First-principles data

[vdW-DF-cx] La₂RuZn₃ (No. 166), neutral Zn-on-La antisite, 24-atom host supercell: average DOS within approximately ±0.4 eV of the Fermi level = 0.676 states/eV per atom
[r²SCAN+SOC] Ni₆AlTe₂ (No. 8), neutral Al interstitial, 36-atom host supercell (remark: doubtful: a label or description may not fit the structure that was computed): average DOS within approximately ±0.4 eV of the Fermi level = 0.654 states/eV per atom
[DFT (PBEsol)] CaPdPtGe2 (I-4m2): average DOS within approximately ±0.4 eV of the Fermi level = 0.505 states/eV per atom
[DFT-LDA] Mn3FeC4 (Pmm2): average DOS within approximately ±0.4 eV of the Fermi level = 0.876 states/eV per atom, electron spin polarization in an energy window around E_F = -20.16 %, maximum site-projected spin moment = 1.125 Bohr magnetons